Simulation summary

[PET-OMAD-S (machine-learned potential)] MoNb3Ru2 [P4/mmm], -1.5% uniaxial strain along [001]: energy relative to the unstrained cell = 3.033 meV/atom, uniaxial stress, positive in tension = -4.148 GPa
[PBEsol] Al3Co2W [P-4m2]: density of states within about 0.2 eV of the Fermi level = 0.946 states/eV per atom, shear modulus (Hill average) = 44.40 GPa, Young's modulus (Hill average) = 121.5 GPa, elastic constant C11 = 245.9 GPa, elastic constant C12 = 114.4 GPa, elastic constant C13 = 109.8 GPa
[PET-MAD-S 1.6 (machine-learned potential)] C5MoSi2Ti2 [P3m1], P3m1 order with 12% unlike pairs: elastic Debye temperature = 650.6 K
[r²SCAN] Cl2I2K2Mg [I4/mmm], at 0.5 GPa: theoretical smallest direct gap = 4.407 eV
[HSE06] TaIrCoZn [F-43m]: density of states within about 0.2 eV of the Fermi level = 0.194 states/eV per atom, spin polarisation near the Fermi level = 97.76 %, largest spin moment on one atom = 1.557 μB
[r²SCAN] C10H6P4O4 [Fmmm]: mean electron mass = 0.18 m_e
[PBEsol] HfO8W3 [C222]: energy of formation = -2.23 eV/atom
[r²SCAN+D3(BJ)-ATM] C6H6I2N2O [P-1]: energy of formation = -0.25 eV/atom